{"formula": "Ir-Ni compound Ir7Ni3", "sg": "C2/m", "case": "+1.5% isotropic strain within the (001) plane", "xc": "r²SCAN", "DOS within ~0.2 eV of E_F [states/eV per atom]": 1.042, "spin polarization near the Fermi level [%]": -10.12, "maximum atom-resolved spin moment [μB]": 0.786}
{"formula": "scandium iridium cobalt germanide (ScIrCoGe)", "sg": "F-43m", "case": "15 GPa", "xc": "MS-B86bl", "DOS within ~0.2 eV of E_F [states/eV per atom]": 0.273, "Fermi velocity averaged over the Fermi surface [10⁵ m/s]": 5.141, "spin polarization near the Fermi level [%]": 91.13, "maximum atom-resolved spin moment [μB]": 1.158}
{"formula": "YHfPt2", "sg": "P4/mmm", "xc": "SCAN+rVV10", "DOS within ~0.2 eV of E_F [states/eV per atom]": 0.671, "Fermi velocity averaged over the Fermi surface [10⁵ m/s]": 5.152}
{"formula": "ZrAgZn6", "sg": "P4/mmm", "xc": "GGA-PBEsol", "DOS within ~0.2 eV of E_F [states/eV per atom]": 0.288}
{"formula": "cobalt palladium arsenide (CoPdAs)", "sg": "F-43m", "xc": "DFT-LDA", "DOS within ~0.2 eV of E_F [states/eV per atom]": 0.795, "Fermi velocity averaged over the Fermi surface [10⁵ m/s]": 3.185, "G_H [GPa]": 21.52, "VRH Young's modulus [GPa]": 62.24, "relative energy vs. the P4/nmm polymorph [meV per atom]": 240.6, "Hill-averaged Poisson ratio": 0.446}
{"formula": "Ta-Mo compound TaMo8", "sg": "I4/mmm", "case": "+0.5% isotropic strain within the (100) plane", "xc": "optPBE-vdW", "DOS within ~0.2 eV of E_F [states/eV per atom]": 0.581, "energy relative to the unstrained structure [meV per atom]": 1.080, "half-trace of the in-plane stress tensor (compression negative) [GPa]": 2.361}
{"formula": "Mo-Ru-Al compound Mo4Ru5Al", "sg": "P4/mmm", "case": "applied [100]–[001] shear of +2.25%", "xc": "r²SCAN", "DOS within ~0.2 eV of E_F [states/eV per atom]": 0.923, "energy relative to the unstrained structure [meV per atom]": 3.385, "shearing stress (τ) [GPa]": 3.376}
{"formula": "Ti-Bi compound Ti7Bi", "sg": "I4/mmm", "xc": "r²SCAN", "DOS within ~0.2 eV of E_F [states/eV per atom]": 1.166}
{"formula": "SnPt2STe4Se", "sg": "Cm", "case": "+4.5% shear strain between [001] and [010]", "xc": "rVV10", "DOS within ~0.2 eV of E_F [states/eV per atom]": 0.308, "energy relative to the unstrained structure [meV per atom]": 2.369, "shearing stress (τ) [GPa]": 0.636}
{"formula": "magnesium hafnium nitride (MgHf2N)", "sg": "R-3m", "case": "initial structure: R-3m", "xc": "MGGAC", "DOS within ~0.2 eV of E_F [states/eV per atom]": 0.457, "Fermi velocity averaged over the Fermi surface [10⁵ m/s]": 4.193}
{"formula": "Cr7Sn", "sg": "Pm-3", "xc": "AM05", "DOS within ~0.2 eV of E_F [states/eV per atom]": 1.067}
{"formula": "B19 IrW", "sg": "Pmma", "xc": "HISS", "DOS within ~0.2 eV of E_F [states/eV per atom]": 0.480, "Fermi velocity averaged over the Fermi surface [10⁵ m/s]": 6.403}
{"formula": "hcp aluminium", "sg": "P63/mmc", "xc": "BEEF-vdW", "DOS within ~0.2 eV of E_F [states/eV per atom]": 0.425, "Fermi velocity averaged over the Fermi surface [10⁵ m/s]": 14.54}
{"formula": "α-tungsten monoboride", "sg": "I41/amd", "xc": "WC", "DOS within ~0.2 eV of E_F [states/eV per atom]": 0.298}
{"formula": "indium bismuth telluride (In4BiTe3)", "sg": "I4/mmm", "xc": "r²SCAN", "DOS within ~0.2 eV of E_F [states/eV per atom]": 0.361}
{"formula": "strontium magnesium platinum silicide (SrMgPt2Si2)", "sg": "P-3m1", "xc": "HSE", "DOS within ~0.2 eV of E_F [states/eV per atom]": 0.278}
{"formula": "dicobalt carbide", "sg": "Pnnm", "case": "uniaxial [100] strain of -2.25%", "xc": "LAK", "remark": "doubtful: the average over energy may be far from the value at the Fermi level itself, and can even change the other way", "DOS within ~0.2 eV of E_F [states/eV per atom]": 0.833}
{"formula": "HfSTe", "sg": "R-3m", "case": "at 6 GPa", "xc": "SCAN+rVV10", "DOS within ~0.2 eV of E_F [states/eV per atom]": 0.231}
{"formula": "Hf-Mn-Co-Rh compound HfMnCoRh", "sg": "F-43m", "xc": "AM05", "DOS within ~0.2 eV of E_F [states/eV per atom]": 0.538, "Fermi velocity averaged over the Fermi surface [10⁵ m/s]": 3.123, "spin polarization near the Fermi level [%]": 10.36, "maximum atom-resolved spin moment [μB]": 3.674}
{"formula": "ordered Bi2SSe0.5Te1.5", "sg": "Imm2", "xc": "r²SCAN", "DOS within ~0.2 eV of E_F [states/eV per atom]": 0.367}
{"formula": "Ru3Ir2Ni2", "sg": "R-3m", "case": "-1% biaxial strain in the (10-10) plane", "xc": "r²SCAN", "DOS within ~0.2 eV of E_F [states/eV per atom]": 1.186, "energy relative to the unstrained structure [meV per atom]": 5.121, "half-trace of the in-plane stress tensor (compression negative) [GPa]": -6.403}
{"formula": "CrRu2", "sg": "C2/m", "xc": "r²SCAN", "DOS within ~0.2 eV of E_F [states/eV per atom]": 0.975}
{"formula": "ScAg5", "sg": "C2/m", "case": "+2% biaxial strain in the (010) plane", "xc": "GGA-PBEsol", "DOS within ~0.2 eV of E_F [states/eV per atom]": 0.470, "half-trace of the in-plane stress tensor (compression negative) [GPa]": 1.006}
{"formula": "Ti-Co-Al compound TiCoAl2", "sg": "P4/mmm", "xc": "HSE", "DOS within ~0.2 eV of E_F [states/eV per atom]": 0.348, "Fermi velocity averaged over the Fermi surface [10⁵ m/s]": 6.964}